Computed values

tetragonal CuGaGeS4 (I-4, #82), absolute temperature 600 K; r²SCAN; median MFP of heat-carrying phonons 64 nm; median v_g of heat-carrying phonons 2.8 km s⁻¹; τ_median of heat-conducting phonons 23 ps
orthorhombic PtSnS (Pca2_1, #29), electron transport; HSE06 with spin–orbit coupling; peak relaxation-time-normalized power factor at room temperature with S at least 100 μV K⁻¹ in absolute value 9.6 ×10¹⁰ W/(m K² s)